r²SCAN gives phosphorus at an interstitial site in 4H-SiC a distance from the P atom to its nearest neighbour, C (charge +3) of 1.81 Å, a distance from the P atom to its nearest neighbour, C (charge +1) of 1.78 Å and a distance from the P atom to its nearest neighbour, C (charge -1) of 1.75 Å.